Computed values

| crystal | symmetry | system | functional | remark | result |
|---|---|---|---|---|---|
| SSe7Sn3Ta | P3m1 | - | SCAN | doubtful: it includes the strain energy of another functional's geometry | formation energy -0.45 eV atom⁻¹ |
| C18H4Cl4As4S4 | P-1 | at 0.5 GPa | HSE06+D3(BJ) | - | calculated lowest direct band-gap energy E_dir 1.608 eV |